DFT results

Crystal & Space group & Theory & Remark & Result \\
\hline
Gd3Bi2O8 & Cm & DFT (r2SCAN) & has imaginary modes; may be too low, without LO-TO splitting & max. phonon frequency 607 cm⁻¹ \\
N$_3$Sr$_2$W & P$\bar{1}$, triclinic & DFT (r2SCAN) & - & max. phonon frequency 914 cm⁻¹; highest zone-centre LO frequency 912 cm⁻¹; DOS-weighted average phonon frequency ω$_{av}$ 303 cm⁻¹; Debye temperature Θ$_D$ based on the mean phonon frequency ⟨ω⟩ 581 K; largest frequency gap in the phonon band structure 126 cm⁻¹; vibrational zero-point energy 56.3 meV per atom \\
ScAu2In & Fm-3m & DFT (r2SCAN) & - & max. phonon frequency 204 cm⁻¹; DOS-weighted average phonon frequency ω$_{av}$ 103 cm⁻¹; Debye temperature Θ$_D$ based on the mean phonon frequency ⟨ω⟩ 198 K; largest frequency gap in the phonon band structure 45 cm⁻¹; vibrational zero-point energy 19.2 meV per atom; heat capacity per unit mass at constant volume and 298 K 0.175 J/(g K) \\
CoF$_6$Ge & R$\bar{3}$, rhombohedral & r2SCAN+U & - & max. phonon frequency 689 cm⁻¹; highest zone-centre LO frequency 686 cm⁻¹; DOS-weighted average phonon frequency ω$_{av}$ 320 cm⁻¹; Debye temperature Θ$_D$ based on the mean phonon frequency ⟨ω⟩ 614 K; largest frequency gap in the phonon band structure 48 cm⁻¹; vibrational zero-point energy 59.5 meV per atom \\